Computed values

Calculations on a Zn atom (bonded to 5 O; 2.23 Å from the defect) at interstitial H (charge +1; as a hydroxyl; nearest metals Zn at 2.2 Å, Ga at 2.4 Å, In at 2.7 Å, Ga at 2.8 Å and In at 2.9 Å) in a-InGaZnO$_{4}$ with LAK on r2SCAN geometries (remark: such values missed their lab check; a learned potential made the glass) yield a quadrupole coupling C_Q of ⁶⁷Zn of -18.6 MHz.